compound & symmetry & experimental value & functional & refractive index at 589 nm (across c) & refractive index at 589 nm (along c) \\
\hline
rhombohedral SbI3 & R-3 & refractive index = 2.78 (in the basal plane, lithium light), refractive index = 2.36 (at 671 nm, along c) & r2SCAN+rVV10 shifted to the HSE06 gap & 3.36 & 3.16 \\